Computed values

[ωB97M-V/SMD//B3LYP-D4] the transition state in the aqueous cleavage of the Zr-O bond of Zr(OH)3-OZr(OH)3 (a cluster model of ZrO2) by acid hydrolysis with H3O⁺, 2 further explicit waters, etchant at 1 mol/L, hydrolysis; at this point: Zr-O breaks: Wiberg bond order (WBO) of the zirconium–oxygen bond to the leaving group = 0.05, charge of the central Zr in Knizia's intrinsic atomic orbital scheme = 1.88 e, IAO charge on the leaving O = -0.82 e